First-principles data

When the (111) surface of Pd3Ag (Pm-3m) (6.8 Å film) is calculated with r²SCAN+SOC (remark: doubtful: it includes the strain energy of another functional's geometry), the surface energy is 1.39 J/m². We ran PET-MAD-S 1.6 (machine-learned potential) on the (100) facet of Ca3Mg2Al7 (C2/m, #12) (4.6 Å thick film) and found that its surface energy is 0.87 J/m². We ran PET-OMat-S (machine-learned potential) on the (100) surface of FeIr2Rh (I4/mmm) (7.6 Å film) and found that its surface energy is 2.69 J/m². We ran PBEsol on the (10-11) facet of Ba2SrSb2 (P-3m1, #164) (12.3 Å thick film) and found that its surface energy is 0.45 J/m². We ran PBEsol on the (110) facet of Mg2Pd3Zn (P4/mmm, #123) (6.3 Å thick film) and found that its surface energy is 1.39 J/m². We ran mBEEF on the (100) surface of Zr2TiN2 (C2/m) (9.2 Å film) (remark: doubtful: it includes the strain energy of another functional's geometry) and found that its surface energy is 2.59 J/m². We ran BEEF-vdW on the (010) facet of Ba5Ca (Amm2, #38) (8.5 Å thick film) (remark: doubtful: it includes the strain energy of another functional's geometry) and found that its surface energy is 0.37 J/m². We ran HSEsol on the (11-20) facet of Mo2CoNi2Si4 (P-3m1, #164) (7.5 Å thick film) (remark: doubtful: it includes the strain energy of another functional's geometry) and found that its surface energy is 2.17 J/m². When the (100) facet of Rb3AuSn4 (Pmmn, #59) (10.6 Å thick film) is calculated with PBEsol, the surface energy is 0.28 J/m². We ran r2SCAN on the (101) surface of Zr4PtGa (P4/mcc) (6.3 Å film) and found that its surface energy is 1.80 J/m². When the (100) facet of Zr4PtCu (I422, #97) (6.6 Å thick film) is calculated with PBEsol, the surface energy is 1.96 J/m². We ran PBEsol on the (010) facet of GaNbO4 (Pnc2, #30) (9.3 Å thick film) and found that its surface energy is 1.41 J/m². We ran PBEsol on the (10-10) facet of U2Ni3Al (P6_3/mmc, #194) (13.4 Å thick film) and found that its surface energy is 2.13 J/m². We ran PET-MAD-S 1.6 (machine-learned potential) on the (110) facet of Sr3YZn4 (P4/mmm, #123) (13.2 Å thick film) and found that its surface energy is 0.67 J/m². We ran optB86b-vdW on the (010) facet of AgZnGaSe3 (Cm, #8) (10.0 Å thick film) (remark: doubtful: it includes the strain energy of another functional's geometry) and found that its surface energy is 0.42 J/m². We ran PBEsol on the (10-10) facet of AuZn5 (P-62m, #189) (16.5 Å thick film) and found that its surface energy is 1.10 J/m².